Simulation summary

At the BEEF-vdW level, RhSn2 (space group Pnma) (remark: doubtful: it includes the strain energy of another functional's geometry) shows an energy relative to the Fddd phase of 55.46 meV per atom.
According to SCAN, VGe$_2$ (space group I4/mmm, no. 139) (remark: doubtful: it includes the strain energy of another functional's geometry) has an energy relative to the Fddd phase of -17.58 meV per atom.